Calculated properties

- one O2 molecule on free-standing graphene with a divacancy, at the bottom of the physisorption potential well: r2SCAN+rVV10 (remark: the molecule can also react with the sheet) centre-of-mass distance to the sheet's mid-plane 2.90 Å, COM-to-defect-center distance projected onto the sheet plane 0.02 Å, molecular-axis tilt from the membrane normal 90 deg, Bader charge of the molecule -0.03 e, d_min(O_mol–C_sheet) 3.17 Å, O–O bond length of the molecule 1.227 Å